CoPt$_{3}$ (110) surface in P4/mmm, tetragonal, 7.7 Å film by PBEsol (remark: doubtful) → electronic density of states near the Fermi level (within about 0.2 eV) 1.171 states/eV per atom
stannite-type Cu₂ZnGeS₄, Cl-for-S substitution, 12.5% Cl substitution by r2SCAN → unit cell dimension a 5.342 angstrom, unit cell dimension c 10.78 angstrom, average nearest-neighbor distance at the 4-coordinate dopant site 2.539 angstrom, relative variation of the volume per atom 3.754 %
Ca$_{2}$Nb$_{3}$O$_{8}$ in C2/m, monoclinic, neutral Nb vacancy (V$_{Nb}$) (site 2 of 2), 26-atom cell by HSE06 (remark: doubtful: a missing or small moment may come from starting with too little spin, or none) → electronic density of states near the Fermi level (within about 0.4 eV) 0.072 states/eV per atom
Sr$_{4}$TiRuO$_{8}$ in Cmmm, orthorhombic by LDA (remark: doubtful: it includes the strain energy of another functional's geometry) → energy of mixing ΔE$_{mix}$ (reference states: Sr$_{2}$TiO$_{4}$ and Sr$_{2}$RuO$_{4}$, both in space group I4/mmm) 7.861 meV atom⁻¹
SrNi$_{4}$Ga$_{2}$ in I4/mcm, tetragonal by HSE06 → theoretical energy gap 0.00 eV
Co$_{3}$PdNi$_{2}$ in P4/mmm, tetragonal by PET-OMat-S (machine-learned potential) → G$_{H}$ 88.00 GPa, VRH-averaged elastic modulus E 226.6 GPa, second-order elastic constant C$_{11}$ 338.6 GPa, second-order elastic constant C$_{12}$ 77.37 GPa, second-order elastic constant C$_{13}$ 135.3 GPa, second-order elastic constant C$_{33}$ 234.0 GPa
TiIrZn$_{2}$ in F$\bar{4}$3m, cubic, Ta at the Ti position (Ta$_{Ti}$), 1 in 8 by r²SCAN+SOC → energy of substitution 0.60 eV
Bi$_{2}$Sb$_{4}$S$_{2}$Te$_{7}$ in P3m1, trigonal, neutral S vacancy (V$_{S}$) (3-fold site), 45-atom cell, from the pure elements by mBEEF (remark: doubtful: it includes the strain energy of another functional's geometry) → E$_{form}$ 1.12 eV
ZrCu2Zn10 in P-1, Mg substituting for Zn (10-fold site), 1 in 20 by r2SCAN → electronic density of states near the Fermi level (within about 0.4 eV) 0.276 states/eV per atom
Cu3Au-type Ni$_{3}$Sn, vanadium at the Sn position, 1 in 8 by HSE06 → electronic density of states near the Fermi level (within about 0.4 eV) 0.316 states/eV per atom
enargite-type Cu$_{3}$SbS$_{4}$, In at the Sb position (In$_{Sb}$), 1 in 4 by HSE06 → energy of substitution -0.05 eV
La$_{2}$In (001) surface in Pnma, orthorhombic, 14.6 Å film by BLYP (remark: doubtful: it includes the strain energy of another functional's geometry) → surface energy σ 0.66 J/m²
V$_{4}$AgGaC$_{2}$ (11$\bar{2}$0) surface in P$\bar{6}$m2, hexagonal, 4.3 Å film by MACE-MPA-0 (machine-learned potential) → surface energy σ 2.42 J/m²
Pb$_{2}$CdSe$_{3}$ (10$\bar{1}$0) surface in P$\bar{3}$m1, trigonal, 10.9 Å film by r2SCAN → ionization potential (IP) 5.07 eV
L12 Ni3Fe in Pm-3m, Nb substituting for Fe, 1 in 8 by vdW-DF-cx → electronic density of states near the Fermi level (within about 0.4 eV) 0.876 states/eV per atom, spin polarisation near the Fermi level -49.34 %, total magnetic moment per cell 33.24 Bohr magnetons, maximum site-projected spin moment 2.976 Bohr magnetons
Sc$_{8}$As$_{3}$Se$_{4}$ in C2/m, monoclinic, Al at the As position (Al$_{As}$) (site 2 of 2), 1 in 6 by r2SCAN → energy of substitution 3.28 eV
SrAgCu$_{2}$Sb$_{2}$ (10$\bar{1}$0) surface in P$\bar{3}$m1, trigonal, 3.8 Å film by r²SCAN+SOC (remark: doubtful: it includes the strain energy of another functional's geometry) → surface energy σ 0.81 J/m²
Ta$_{2}$Si$_{3}$Ge in Amm2, orthorhombic by r2SCAN → electronic density of states near the Fermi level (within about 0.4 eV) 0.262 states/eV per atom, energy of mixing ΔE$_{mix}$ (reference states: TaGe$_{2}$ and TaSi$_{2}$, both in space group I4/mmm) 16.38 meV atom⁻¹
Sr$_{2}$TiPd$_{3}$As$_{4}$ in P$\bar{4}$m2, tetragonal by HSEsol → electronic density of states near the Fermi level (within about 0.4 eV) 0.329 states/eV per atom
Ba$_{3}$Ca in P4/mmm, tetragonal, neutral Ba antisite on the Ca site (Ba$_{Ca}$), 32-atom cell by r2SCAN → electronic density of states near the Fermi level (within about 0.4 eV) 1.458 states/eV per atom
ScZrRuIn (110) surface in P4mm, tetragonal, 11.4 Å film by PET-MAD-S 1.6 (machine-learned potential) → surface energy σ 1.45 J/m²
Hf$_{2}$Zr$_{2}$Al$_{3}$ in Cmmm, orthorhombic, neutral Hf antisite on the Al site (Hf$_{Al}$) (site 1 of 2), 28-atom cell, from the pure elements by LDA (remark: doubtful: it includes the strain energy of another functional's geometry) → E$_{form}$ 1.80 eV
Au$_{2}$In$_{6}$Sn (10$\bar{1}$0) surface in P$\bar{3}$m1, trigonal, 16.1 Å film by SevenNet-0 (machine-learned potential) → surface energy σ 0.37 J/m²
PtTaNbS$_{4}$Se$_{2}$ in Cm, monoclinic by HSEsol → theoretical energy gap 0.00 eV